DFT results

At the r²SCAN level, vanadium metal (V) (Im-3m, cubic) ([111] tensile deformation with full transverse and shear relaxation) shows a transverse strain (along [1-10], at 1% tensile strain) of -0.5 %, a transverse strain (along [1-10], at 2.5% tensile strain) of -1.1 %, a transverse strain (along [1-10], at 5% tensile strain) of -2.1 %, a transverse strain (along [1-10], at 5.6% tensile strain) of -2.4 %, a transverse strain (along [1-10], at 6.2% tensile strain) of -2.7 % and a transverse strain (along [1-10], at 6.9% tensile strain) of -3.0 %.

According to r²SCAN, titanium diboride (TiB2) (P6/mmm, hexagonal) (AlB2-type crystal, [2-1-10] tensile test, cell otherwise free to relax) has a transverse strain (perpendicular to the load and to [0001], at 1% tensile strain) of -0.1 %, a transverse strain (perpendicular to the load and to [0001], at 2.5% tensile strain) of -0.2 %, a transverse strain (perpendicular to the load and to [0001], at 5% tensile strain) of -0.3 %, a transverse strain (perpendicular to the load and to [0001], at 7.5% tensile strain) of -0.4 %, a transverse strain (perpendicular to the load and to [0001], at 10% tensile strain) of -0.5 % and a transverse strain (perpendicular to the load and to [0001], at 12.5% tensile strain) of -0.5 %.

At the r²SCAN level, germanium(IV) nitride (Ge3N4) (P6_3/m, hexagonal) (β-Si3N4 prototype, stretched along [10-10] with all other strains free to relax) (remark: past the peak, where the crystal may have given way) shows a transverse strain (along [0001], at 23.1% tensile strain) of -0.8 %.

According to r²SCAN, a periodically ordered alloy containing 1 Ga_Ge per 16 Ge lattice sites in germanium (Ge) (Fd-3m, cubic) (electrically neutral R3m cell of Ge15Ga, tensile test along [111], fully relaxed apart from the imposed strain) has a transverse strain (along [1-10], at 1% tensile strain) of -0.3 %, a transverse strain (along [1-10], at 2.5% tensile strain) of -0.5 %, a transverse strain (along [1-10], at 5% tensile strain) of -0.9 %, a transverse strain (along [1-10], at 7.5% tensile strain) of -1.2 %, a transverse strain (along [1-10], at 10% tensile strain) of -1.4 % and a transverse strain (along [1-10], at 12.5% tensile strain) of -1.5 %.

According to r²SCAN, lithium metatantalate (LiTaO3) (R3c, rhombohedral) (LiNbO3-type crystal, [10-11] tensile test, cell otherwise free to relax) (remark: past the first instability in r2SCAN) has a transverse strain (along [-12-10], at 10% tensile strain) of -1.7 %.

According to r²SCAN, Mo3Si (Pm-3n) (Cr3Si-type structure, in tension along [110], other stresses relaxed) has a transverse strain (perpendicular to the load and to [001], at 15% tensile strain) of -4.9 % and a transverse strain (perpendicular to the load and to [001], at 17.5% tensile strain) of -5.6 %.

According to r²SCAN, platinum dialuminide (PtAl2) (Fm-3m, cubic) (fluorite structure, uniaxial compression along [100], other stress components relaxed) (remark: past the first instability in r2SCAN) has a transverse strain (perpendicular to the load and to [010], at 24% compressive strain) of 9.7 %, a transverse strain (perpendicular to the load and to [010], at 26% compressive strain) of 10.4 %, a transverse strain (perpendicular to the load and to [010], at 28% compressive strain) of 11.2 % and a transverse strain (perpendicular to the load and to [010], at 30% compressive strain) of 12.1 %.

At the r²SCAN level, an ordered alloy with Ta on 1 of 16 Ru sites in Ru (P63/mmc) (neutral Ru15Ta cell of symmetry P-6m2, in tension along [0001], other stresses relaxed) (remark: run without spin, though a magnetic state lies lower at the highest stress) shows a transverse strain (along [2-1-10], at 11.2% tensile strain) of -2.0 %, a transverse strain (along [2-1-10], at 12.5% tensile strain) of -2.3 % and a transverse strain (along [2-1-10], at 15% tensile strain) of -2.8 %.

At the r²SCAN level, a periodically ordered alloy containing 1 Re_Mo per 16 Mo lattice sites in molybdenum (Mo) (Im-3m, cubic) (Mo15Re (Pm-3m), neutral cell, [100] uniaxial tension with lateral and shear stresses relaxed) shows a transverse strain (perpendicular to the load and to [010], at 1% tensile strain) of -0.3 %, a transverse strain (perpendicular to the load and to [010], at 2.5% tensile strain) of -0.6 %, a transverse strain (perpendicular to the load and to [010], at 5% tensile strain) of -1.2 %, a transverse strain (perpendicular to the load and to [010], at 7.5% tensile strain) of -1.8 %, a transverse strain (perpendicular to the load and to [010], at 10% tensile strain) of -2.5 % and a transverse strain (perpendicular to the load and to [010], at 12.5% tensile strain) of -3.3 %.

At the r²SCAN level, gallium(III) nitride (GaN) (F-43m, cubic) ([110] tensile deformation with full transverse and shear relaxation) shows a transverse strain (along [001], at 1% tensile strain) of -0.6 %, a transverse strain (along [001], at 2.5% tensile strain) of -1.5 %, a transverse strain (along [001], at 5% tensile strain) of -3.1 %, a transverse strain (along [001], at 7.5% tensile strain) of -4.7 %, a transverse strain (along [001], at 10% tensile strain) of -6.5 % and a transverse strain (along [001], at 12.5% tensile strain) of -8.2 %.